DFT results

β-Si3N4, Sb incorporated on the N sublattice, charge -3, spin 1/2, on the N site with 3 Si at a mean 1.74 Å, about C1 symmetry, nucleus: Si with 3 N at 1.82 to 1.84 Å and 1 Si at 2.40 Å, 3.04 Å from the atom with the most spin by r2SCAN on HSE06 geometries (remark: this charge is never the stable one; the isotropic part lacks core polarization) -> ²⁹Si isotropic hyperfine coupling constant -40.5 MHz, axial spin-dipolar term b of the ²⁹Si A-tensor (A∥ = a_iso + 2b) -10.6 MHz
gaseous c-C4F6, name: hexafluorocyclobutene by ωB97M-V//ωB97X-D3(BJ) -> ionization energy without geometry relaxation 11.49 eV, AIE 10.94 eV, EA_adiab 0.61 eV